Calculated properties

| crystal | symmetry | system | functional | remark | result |
|---|---|---|---|---|---|
| AgCu2I4 | P-42m | (001)-plane biaxial strain: +2.4% | r²SCAN | doubtful: the average over energy may be far from the value at the Fermi level itself, and can even change the other way | density of states within about 0.2 eV of the Fermi energy 0.810 states/eV per atom |
| HfPdAgCd | F-43m | - | vdW-DF-cx | - | density of states within about 0.2 eV of the Fermi energy 0.643 states/eV per atom; average Fermi velocity 4.643 10⁵ m/s |
| Mg2Hg5S7 | R3m | - | r²SCAN | without LO-TO splitting | maximum zone-center phonon frequency (no LO-TO splitting) 376 cm^-1 |
| SrCa3N2F2 | R-3m | - | PET-MAD-S 1.6 (machine-learned potential) | - | bulk modulus B0 68 GPa |